Calculated properties

* Sr2CuGa3Al4 [P-4m2]: DFT-r2SCAN principal EFG component V_zz at the Sr site -1.97 ×10²¹ V/m², quadrupole asymmetry parameter for strontium 0.63, Sr NQCC (absolute value) 14.5 MHz, highest-frequency Sr NQR line 2.33 MHz, principal EFG component V_zz at the Cu site -2.95 ×10²¹ V/m², quadrupole asymmetry parameter for copper 0.00
* VOF₂ [P1]: r2SCAN+U heat of formation -2.85 eV atom⁻¹
* iron niobium sulfide FeNb₄S₈ [P6₃/mmc]: DFT-r2SCAN maximum spin moment within an atomic sphere 3.50 μ_B, min E(other magnetic orders) − min E(altermagnetic orders) -2.7 meV per magnetic atom
* ordered Ba₀.₇₅Sr₀.₂₅Pt₂ [R3m]: DFT-r2SCAN average Bader charge of Ba 1.24 e, average Bader charge of Sr 1.40 e, average Bader charge of Pt -0.64 e
* CaNi₂Al₂ intermetallic [P4/nmm]: DFT-r2SCAN shear modulus 25.8 GPa, Young's modulus of elasticity 70.7 GPa, Poisson coefficient 0.37, ρ 4.21 g/cm3, K 92.3 GPa, universal anisotropy index A^U 0.77
* Hf₂ZrPd₂ intermetallic [P4/mbm]: DFT-r2SCAN average Bader charge of Hf 1.42 e, average Bader charge of Zr 0.85 e, average Bader charge of Pd -1.84 e
* MgPtGa₅ intermetallic [P4/mmm]: DFT-r2SCAN Im ε_inter at ħω = 0.5 eV 64, Im ε_inter at ħω = 0.75 eV 63, Im ε_inter at ħω = 1 eV 65, Im ε_inter at ħω = 1.25 eV 56, Im ε_inter at ħω = 1.5 eV 49, Im ε_inter at ħω = 2 eV 24
* Sr₂Ag₁₂In₅ intermetallic [R-3m]: DFT-r2SCAN optical absorption per unit volume of a small spherical particle in water between 400 and 700 nm 22 μm²/μm³, optical absorption per unit volume of a small spherical particle in water between 700 and 1350 nm 2.5 μm²/μm³
* MgPd₃Sn₃ intermetallic [R-3]: DFT-r2SCAN real part of the dielectric function at 633 nm 3.6, optical dielectric constant (imaginary part, 633 nm) 21
* Zr₂N₂Te [Immm]: DFT-r2SCAN elastic stiffness C44 14.9 GPa, elastic stiffness C55 59.6 GPa, elastic stiffness C66 106 GPa
* NiP₂O₇ [P-1]: DFT-HSE06 calculated E_g (direct) 1.14 eV
* plutonium tungsten boride PuWB₄ [Pbam]: DFT-r2SCAN principal EFG component V_zz at the W site -11.0 ×10²¹ V/m², quadrupole asymmetry parameter for tungsten 0.22
* Zr₆CON [P4₂nm]: DFT-r2SCAN plasma energy ħω_p 3.13 eV, RMS Fermi velocity 3.70 ×10⁵ m/s, electrical resistivity times electron MFP 19.5 ×10⁻¹⁶ Ω m², minimum unscreened plasma frequency 2.46 eV, maximum plasma frequency 4.15 eV, ρλ product along the best axis 11.7 ×10⁻¹⁶ Ω m²
* Ag3RuI2F6 [C2/m]: r2SCAN shifted to the HSE06 gap long-wavelength refractive index 2.32, high-frequency dielectric constant 5.39, real refractive index (589 nm) 2.00, long-wavelength Δn 0.253, refractive-index anisotropy at 589 nm 0.288, lowest photon energy with direct absorption coefficient α_dir ≥ 1 μm⁻¹ 0.93 eV
* C₁₆H₁₄Cl₂CuN₄S₂ [P2₁/c]: r2SCAN+rVV10 first-neighbor distance r(C–H) 1.08 Å, first-neighbor distance r(C–N) 1.33 Å, nearest-neighbour spacing d(C–C) 1.38 Å, first-neighbor distance r(C–S) 1.74 Å, first-neighbor distance r(Cu–N) 1.98 Å, first-neighbor distance r(Cu–Cl) 2.25 Å
* TiNiCu intermetallic [I4mm]: DFT-r2SCAN plasma energy ħω_p 3.92 eV, RMS Fermi velocity 4.18 ×10⁵ m/s, electrical resistivity times electron MFP 14.0 ×10⁻¹⁶ Ω m², minimum unscreened plasma frequency 3.26 eV, maximum plasma frequency 4.21 eV, ρλ product along the best axis 12.3 ×10⁻¹⁶ Ω m²
* W₆MoCr intermetallic [P4/mmm]: DFT-r2SCAN real part of the dielectric function at 633 nm 4.4, optical dielectric constant (imaginary part, 633 nm) 23
* CdAl₂Se₂S₂ [C2]: DFT-r2SCAN hole mass 6° off the a-axis 0.93 mₑ, m*_h,b 3.8 mₑ, hole eff. mass (6° from ab-plane normal) 4.5 mₑ
* sodium lithium technetium oxide Na₃LiTcO₅ [P-1]: DFT-HSE06 calculated E_g (direct) 1.89 eV
* CaLaPd2Al4 [Amm2]: DFT-r2SCAN average volume per atom 20.9 Å³ per atom
* Y4NS3 [Cmmm]: DFT-r2SCAN heat of formation -2.15 eV atom⁻¹
* barium calcium gold silicide BaCaAu₅Si₂ [P4/mmm]: DFT-r2SCAN first-neighbor distance r(Au–Si) 2.41 Å, first-neighbor distance r(Ca–Au) 3.04 Å, first-neighbor distance r(Ba–Au) 3.36 Å
* CrNbO4 [P2/c]: r2SCAN+U antiferromagnetic-to-paramagnetic transition temperature 21 K, T_ord (mean field) 34 K, θ_CW 15 K, spin-wave bandwidth 9.4 meV, spin-wave velocity v_sw (maximum) 1.2 km s⁻¹, smallest spin wave velocity 0.93 km s⁻¹
* ScHf2Co3 [P4/mmm]: DFT-r2SCAN optical absorption per unit volume of a small spherical particle in water between 400 and 700 nm 10 μm²/μm³, optical absorption per unit volume of a small spherical particle in water between 700 and 1350 nm 8.0 μm²/μm³